crystal	system	theory	remark	result
a-SiO2 (4.1 F/nm²)	etch step (*O)2SiF2 + NF3(g) → (*O)SiF3 + *ONF2 (NF3 breaking the Si-O back bond), central Si with r(Si–F) = 1.56, 1.58 Å and r(Si–O) = 1.60, 1.61 Å before reaction, scissile bond 1.61 Å, A_cell = 1.45 nm²	r2SCAN+rVV10	one patch of a glass that a learned potential made; one site of one small amorphous model; the surface is metastable, as it has a lower form; charges from the smooth valence density	net charge of the gas-derived atoms at the transition state from Bader analysis -0.35 e; total QTAIM charge of the gas-derived atoms with the reaction products adsorbed -0.70 e
bare monoclinic ZrO2(-111)	reaction GaMe3 → GaMe2* + Me* (dissociative adsorption), 1.33 nm² cell	r2SCAN+rVV10	charges from the smooth valence density	combined Bader charge of the gas-phase-derived atoms in the adsorbed product state 0.11 e